ordered KIn₀.₅Ga₀.₅Cl₃ in Fm-3m, on the lattice of K2AuGaCl6 by DFT-PBEsol → ⟨dNN⟩ 2.623 angstrom
mercury iodide (HgI) in Fm-3m by r2SCAN+D3(BJ) → ⟨dNN⟩ 3.214 angstrom, cell length a 6.427 angstrom, minimum Hg–neighbor distance d_min 3.214 angstrom
rutile-type ZrO2 in P42/mnm, on the lattice of SnO2 by DFT-PBE → ⟨dNN⟩ 2.086 angstrom, average distance from the Zr site to its 6 nearest neighbors 2.094 angstrom
Ta3NiSi4 in Pm, -4.5% biaxial strain in the (001) plane, other dimensions held by DFT-PBEsol → ⟨dNN⟩ 2.317 angstrom, smallest first-neighbour distance of nickel 2.141 angstrom, d_max from Ni to its first coordination shell 2.823 angstrom